Computed values

monoclinic Cs$_{3}$Be$_{2}$AsS$_{2}$ (#12) by HSE06+D3 → computed band-gap energy 2.66 eV